DFT results

Formula & Case & Theory & Remark & Band position (harmonic approximation) [cm⁻¹] \\
\hline
(001) face of silicon (2×1 structure, rest of the surface covered with H) & band of the bend of GeH bonded to Ge and Si (the higher in wavenumber of 2 such; one mode per cell) at the reacting site after the step GeH3* → GeH* + H2(g) (at the two atoms of one dimer (Ge-GeH3 and Ge-H)), simulation cell of 2.4 nm² & rev-vdW-DF2 & the product may have lower forms & 628 \\
SiO2 (amorphous, dried, strained and exposed Si sites, 1.4 free OH/nm²) & band of the Si-O stretch of OH bonded to Si (mixed with the motion of the slab's own bonds; one mode per cell) at the reacting site before the step O-H* + SiMe3(NMe2) → O-SiMe3* + HNMe2, simulation cell of 1.5 nm² & PBEsol & such values missed their lab check in r2SCAN+rVV10; one small patch, and a learned potential made the glass & 937 \\